Computed values

* RhCl(PF3)2* dissociation into RhCl(PF3)* and PF3* on O-precovered Rh(111) (5.1 O/nm²), supercell area of 1.57 nm²: harmonic transition-state theory on RPBE//rev-vdW-DF2 (remark: the barrier may be too high, as the path starts above the reactants' lowest state; may be too fast, as any rise to the separated fragments isn't counted) log10(kf/s⁻¹) at 200 °C 3.2, log10(kf/s⁻¹) at 300 °C 4.8, log10(kf/s⁻¹) at 400 °C 6.0, decadic logarithm of the reactive sticking coefficient at 300 °C in the absence of blocking by the layer -7.0
* CH2CHCHCH(ads) → CHCHCHCH(ads) + H(ads) on Al-terminated Ni2Al3(10-11): harmonic transition-state theory on optB88-vdW//rev-vdW-DF2 (remark: the same calculation in rev-vdW-DF2 missed its lab check on barriers) log10(kf/s⁻¹) at 200 °C 0.7, log10(kf/s⁻¹) at 300 °C 3.0, log10(kf/s⁻¹) at 400 °C 4.6, log10 of the reverse rate constant in s⁻¹ at 300 °C, per site at unit coverages 3.8
* the reaction SiBr2N(CH3)2* → SiBrN(CH3)2* + Br* on Si/Ti-terminated C54-TiSi2(131) (axes a < b < c): harmonic transition-state theory on RPBE//rev-vdW-DF2 (remark: a bond is so stretched that an adsorbate may be little more than its pieces; the path may not begin at the reactant's pose) log10(kf/s⁻¹) at 200 °C 9.2, log10(kf/s⁻¹) at 300 °C 9.5, log10(kf/s⁻¹) at 400 °C 9.7
* *HCHO → *HCO + *H on Mo(110) predosed with chlorine to 8.9 atoms nm⁻², supercell area of 1.12 nm²: harmonic transition-state theory on rev-vdW-DF2 (remark: this method missed its lab check on clean surfaces' barriers; the layer rearranges into a higher form than its reference, and a lower one may exist) log10(kf/s⁻¹) at 200 °C 8.1, log10(kf/s⁻¹) at 300 °C 9.0, log10(kf/s⁻¹) at 400 °C 9.6, log10 of the reverse rate constant in s⁻¹ at 300 °C, per site at unit coverages 6.8
* *CCHCHCHCHC → *CCHCHCHCC + *H on Ir(111) predosed with nitrogen to 3.9 atoms nm⁻², supercell area of 1.03 nm²: harmonic transition-state theory on optB88-vdW//rev-vdW-DF2 (remark: the same calculation in rev-vdW-DF2 missed its lab check on clean surfaces' barriers; the layer rearranges into a higher form than its reference, and a lower one may exist) log10(kf/s⁻¹) at 200 °C -0.5, log10(kf/s⁻¹) at 300 °C 2.0, log10(kf/s⁻¹) at 400 °C 3.9
* ZrBr4* + AlI2* → AlBrI2* + ZrBr3* on the Al-terminated D023 ZrAl3(110) surface: harmonic transition-state theory on RPBE//rev-vdW-DF2 (remark: further bonds break past the saddle) log10 of the forward rate constant in site⁻¹ s⁻¹ at 200 °C and unit coverages 3.8, log10 of the forward rate constant in site⁻¹ s⁻¹ at 300 °C and unit coverages 5.4, log10 of the forward rate constant in site⁻¹ s⁻¹ at 400 °C and unit coverages 6.5, log10 of the reverse rate constant in s⁻¹ at 300 °C, per site at unit coverages 8.5
* elementary step CHNH* + * → CNH* + H* on Pt(111): harmonic transition-state theory on RPBE//rev-vdW-DF2 log10(kf/s⁻¹) at 200 °C 3.0, log10(kf/s⁻¹) at 300 °C 4.8, log10(kf/s⁻¹) at 400 °C 6.0, log10 of the reverse rate constant in s⁻¹ at 300 °C, per site at unit coverages 1.9
* splitting of surface-bound SiClI into surface-bound SiI and one chlorine adatom on the nickel/silicon-terminated (010) face of NiSi (b the shortest axis, c the longest): harmonic transition-state theory on optB88-vdW//rev-vdW-DF2 (remark: the same calculation in rev-vdW-DF2 missed its lab check on barriers) log10(kf/s⁻¹) at 200 °C 6.1, log10(kf/s⁻¹) at 300 °C 7.2, log10(kf/s⁻¹) at 400 °C 8.0, log10 of the reverse rate constant in s⁻¹ at 300 °C, per site at unit coverages 5.8